Computed values

formula; space group; experiment; method; formation enthalpy [eV atom⁻¹]
Zr3GaO; No. 63; -; DFT (r2SCAN); -1.50
MnCoP; No. 62; -; DFT (r2SCAN); -0.64
Co3Ni4; No. 139; -; DFT (r2SCAN); 0.00
Cu3Au-type ScIr3; -; -; DFT (r2SCAN); -0.66
Fe5Ni4; No. 139; -; DFT (r2SCAN); -0.09
InGaAsP; No. 160; -; hybrid DFT (HSE06); -0.35
BaCr3(P2O7)2; No. 14; -; r2SCAN+U; -2.53
In2Te; R-3m; In2Te (phase not stated): formation enthalpy -0.275 eV/atom (298 K); r2SCAN+rVV10; -0.24
ZnN2H4Te; No. 4; -; r2SCAN+D4; -0.24
tin tetrafluoride (SnF4); No. 139; formation enthalpy -1188 kJ/mol (298.15 K); optB86b-vdW; -2.47
YPt7Sb2; No. 139; -; DFT (r2SCAN); -0.64
Ge(OH)Br; No. 2; -; r2SCAN+rVV10; -0.93